| Compound | Symmetry | Functional | Enthalpy of formation [eV atom⁻¹] |
|---|---|---|---|
| Lu2UO6 | Immm | r²SCAN | -3.69 |
| AgF3Pb | R3c, No. 161 | r²SCAN | -1.97 |
| B4Be4LaTh | P4/mmm, No. 123 | r²SCAN | -0.14 |
| BiO6SbTi | P-31c, No. 163 | HSE06 | -1.94 |
| thallium arsenic selenide (Tl3AsSe3) | R3m, No. 160 | r2SCAN+rVV10 | -0.37 |
| InO4Re | I41/a, No. 88 | r2SCAN+rVV10 | -1.58 |
| Au2ThZn2 | I4/mmm, No. 139 | PBEsol | -0.46 |
| F8Hf7O10 | P2/m, No. 10 | HSE06 | -3.72 |
| Cl6Cs2KRh | Fm-3m, No. 225 | r2SCAN+rVV10 | -1.82 |
| As2BaMgO7 | P-1, No. 2 | r2SCAN+rVV10 | -2.16 |
| CuPtSi | F-43m, No. 216 | r²SCAN | -0.29 |
| GaH5KLi | R3, No. 146 | PBE | -0.13 |